DFT results

| formula | system | method | remark | result |
|---|---|---|---|---|
| aqueous cleavage of the Si-N bond of Si(OSi(OH)3)(OH)2-NHSiH3 (a cluster model of nitride with silica on it) by HF2⁻ | 3 additional explicit H₂O, etchant at 1 mol L⁻¹, associative reaction path | LC-ωPBE-D3(BJ)/SMD//B3LYP-D4 | this method missed its lab check; the change with temperature is unreliable; ωB97M-V's Si-N barriers are far below those from measured etch rates | log10 of the reaction rate per bond in 1/s from the Eyring equation at 80 °C with 1 M etchant 4.2 |
| amorphous In-Ga-O (In:Ga = 1:1) containing one interstitial O2 molecule | at a void-edge site hosting molecular O2 (S = 1) at q = 0, neither O coordinated to a metal, EF = EC, O2 gas reference | HISS | a learned potential made the glass; not checked against measurements, and a related check on crystals missed; without dispersion; one site in one model | E^f (q = 0) 1.63 eV; E^f (q = -1) 0.21 eV; E^f (q = -2) -0.84 eV |
| SiOCH, modeled as methylated amorphous SiO2 with 2.8 Si-CH3 and 1.4 OH per nm² | tricarbonyl(2,3-dimethylbutadiene)ruthenium adsorbed on a full inhibitor layer of (dimethylamino)trimethylsilane (bound by SiMe3(NMe2) + H* → SiC3H9* + C2H7N; 0.7 per nm²), 1.45 nm² surface unit cell | transition-state theory on ωB97M-V//r2SCAN+rVV10 | not checked against measurements; one patch of a glass that a learned potential made; the slab may have a lower form; with estimated vibrations | log10 k_des (k_des in s⁻¹) for desorption of the intact molecule at 150 °C 11.7; log10 k_des (k_des in s⁻¹) for desorption of the intact molecule at 250 °C 13.0 |
| amorphous In-Zn mixed oxide with a molar In-to-Zn ratio of 1:3 | O atom (bonded to 4 Zn; 3.18 Å from the defect) at an O vacancy holding one H (charge -1; as H on metal; the missing O was bonded to 1 In and 3 Zn; nearest metals Zn at 1.5 Å, Zn at 1.7 Å, Zn at 1.8 Å, Zn at 2.6 Å and Zn at 2.9 Å) | HSE06 on r2SCAN geometries | such values missed their lab check; a learned potential made the glass; metals trap two of the electrons, and in HSE06 such forms are almost never as stable as charge +1 | C_Q (e²qQ/h) of ¹⁷O 2.07 MHz |
| a-Si3N4 slab terminated by NH2 (4.3 nm⁻²) and NH (4.3 nm⁻²) | reaction MoO2Br2 → MoO2Br2* (in which the surface's Si-N bond parts) at a full inhibitor layer of acetic acid (bound by AcOH + NH2* → C2H3O2* + NH3; 4.3 per nm²), less one molecule per cell,, 1.16 nm² surface unit cell | optB88-vdW//r2SCAN+rVV10 | not checked against measurements; its edge-sharing tetrahedra may be unusually reactive; one patch of a glass that a learned potential made; the slab has a lower form | energy of the transition state with respect to the separated reactants -0.30 eV; activation barrier relative to the adsorbed state 1.01 eV; ΔETS = ETS(with inhibitor) − ETS(without inhibitor), best site on each surface -0.02 eV; energy of the adsorbed products relative to the separated reactants -1.28 eV |
| amorphous In-Ga-Zn oxide (In:Ga:Zn = 5:1:6) | O atom (bonded to 2 In and 2 Zn; to 1 In and 2 Zn without the defect; 2.97 Å from the defect) at an O vacancy holding two H (charge +2; as one H on metal and a hydroxyl; the missing O was bonded to 2 In and 1 Ga; nearest metals Ga at 1.7 Å, In at 2.1 Å, Zn at 3.2 Å, In at 3.3 Å and Zn at 3.4 Å) | HSE06 on r2SCAN geometries | such values missed their lab check; a learned potential made the glass | C_Q (e²qQ/h) of ¹⁷O -3.96 MHz |
| reaction Al(CH3)2Cl(g) + SiHCl3(g) → Al(SiCl3)(CH3)2(g) + HCl(g) | - | PW6B95-D3(BJ)//ωB97X-D3(BJ) | not checked against measurements; the saddle lies below the separated products | ΔH‡ (298 K, singlet path, vs. separated reactants) 146.2 kJ/mol |
| bare molybdenum(110) | reaction MoOCl4 → MoOCl3* + Cl* at a full inhibitor layer of bis(dimethylamino)dimethylsilane (bound by SiMe2(NMe2)2 → SiC6H17N2* + ½ H2; 2.0 per nm²), less one molecule per cell,, 1.54 nm² supercell, gas pressure 10 Pa | transition-state theory on r2SCAN+rVV10 | not checked against measurements; with estimated vibrations | log10 of the forward prefactor in s⁻¹ at 400 °C, with the adsorbed state as the initial state 13.2; log10[k(400 °C)/s⁻¹] for the adsorbed precursor state reacting 12.5 |
| amorphous InGaZnO4 (a-InGaZnO4) | O atom (bonded to 1 Ga and 2 Zn; 3.07 Å from the defect) at an O vacancy holding two H (charge 0; as two H on metals; the missing O was bonded to 1 Ga and 2 Zn; nearest metals Zn at 1.5 Å, Zn at 2.7 Å, Zn at 2.8 Å, Zn at 3.5 Å and Ga at 3.5 Å) | LAK on r2SCAN geometries | such values missed their lab check; a learned potential made the glass; the structure isn't a minimum in HSE06; includes a lasting rearrangement of the glass | C_Q (e²qQ/h) of ¹⁷O -2.32 MHz |
| Si-doped tetragonal HfO2 (P42/nmc) with 6.25% of the cation sites substituted | film constrained in plane to the (001) net of the polar phase, biaxially strained by +1%, own lowest-energy orientation, alloy modeled by one Hf30Si2O64 SQS | HSE06 on r2SCAN+rVV10 geometries | not checked against measurements; the tetragonal cell is distorted, and is tetragonal only on average | calculated band gap Eg (counting any defect levels) 6.2 eV |
| amorphous In-Ga mixed oxide with a molar In-to-Ga ratio of 2:1 | In atom (with a share of the trapped electrons; neighbours O at 2.07, 2.18, 2.27 and 2.62 Å; nearest metal In at 2.78 Å; 2.53 Å from the defect) at interstitial H (charge -1; as a hydroxyl; nearest metals Ga at 2.4 Å, In at 2.5 Å, Ga at 2.6 Å, In at 2.6 Å and In at 2.7 Å) | LAK ΔSCF on r2SCAN geometries | not checked against measurements; a learned potential made the glass; metals trap two of the electrons, and in HSE06 such forms are almost never as stable as charge +1; without the cell's charged background, about 0.2 eV higher per unit of positive charge | In 3d core-level shift (CLS) from the mean In binding energy in the pristine film -0.36 eV |
| AlN (wurtzite), Ca content 12.5% and Si content 12.5% of cation sites | zero pressure, one Al36Ca6Si6N48 SQS | GGA-PBEsol | the same calculation in r2SCAN+rVV10 missed its lab check | thickness-mode electromechanical coupling coefficient kt² 7.5 % |
| interstitial H near the interface of Si4O5N2 on Si(001) | 5.5 Å into the Si from interface 1, bonded to 2 Si at charge +1, bonded to 1 Si at charge -1 | HSE | one site in one model; a metastable level; this method missed its lab check | defect level (+1/0) above EV of silicon 0.90 eV; (+1/0) charge transition level below the CBM of Si 0.22 eV; Fermi level above the amorphous Si4O5N2 VBM at which charge states +1 and 0 have equal formation energy 3.41 eV; conduction band minimum of amorphous Si4O5N2 minus the (+1/0) charge transition level 2.59 eV |
| α-Al2O3(0001) (hydroxylated, bridging OH: 15.3 nm⁻²) | band of the bend of CH bonded to two C and Hf (the 2nd highest in wavenumber of 8 such; one mode per cell) at the reacting site after the step O-H* + Hf(MeCp)2Me(OMe) → O-Hf(MeCp)2(OMe)* + CH4, 1.4 nm² supercell | rev-vdW-DF2 | such values missed their lab check in r2SCAN+rVV10; the product may have lower forms | ν̃_harm 1224 cm⁻¹ |
| sublimation 1/2 Zn2(C6H14NO)2(Et)2(s) → ZnC8H19NO(g) (C6H14NO has SMILES CC([O-])CCN(C)C) | molecular crystal, space group P-1, Z = 2 in the primitive cell | r2SCAN+rVV10//rev-vdW-DF2 | the same calculation in rev-vdW-DF2 missed its lab check on differences between like compounds; the volume may be wrong, to judge by measurements | electronic energy change on sublimation (no vibrational terms) 165.5 kJ/mol; enthalpy of sublimation at 298 K 161.3 kJ/mol |
| second transition state in the aqueous cleavage of the Ge-Ge bond of Ge(GeH3)(OH)2-GeH3 (a cluster model of germanium) by H3PO4 | 3 further explicit waters, etchant at 1 mol/L, associative path; at this point: Ge-Ge breaks | B3LYP-D4/C-PCM | - | distance between the central Ge and the leaving Ge 3.204 angstrom; imag. freq. (abs. value) 80 cm⁻¹ |